{"compound": "dehydrated a-SiO₂ surface carrying free OH groups (1.4 per nm²) alongside strained, exposed Si atoms", "system": "C atom (in C2H6In; bonded to 3 H and In; one of 2 alike) of reacted InMe3 (split into C2H6In (on O) and CH3 (on Si)), adsorbate coverage of 0.69 per nm²", "method": "r²SCAN on r²SCAN+rVV10 geometries", "remark": "one small patch, and a learned potential made the glass; the surface is metastable, as it has a lower form; other products may be lower", "initial-state Bader charge of C (no core hole) [e]": -0.43, "final-state partial charge on C from Bader analysis, including the charge of the core hole [e]": -1.22, "ΔN_Bader of the adsorbate (core-hole state minus ground state, overestimates charge transfer)": 0.11, "initial-state C 1s CLS range over like atoms (max − min) [eV]": 0.18}